Computed values

an As dangling bond (backed by one As, one Ga and one In) with added O near the interface of Al2O3 on As-terminated In0.5Ga0.5As(001), 0.9 Å into the In0.5Ga0.5As from interface 1, the upper As-terminated (001) face of In0.5Ga0.5As against Al2O3 by r2SCAN meta-GGA (remark: one site in one model; a lower electronic state wasn't relaxed; the site was built around H, so may be tight; a lower structure may be missing; the passivant also bonds to other atoms; not checked against measurements) -> binding energy of O relative to a free O atom (positive if bound), charge state +1 before and after binding 4.78 eV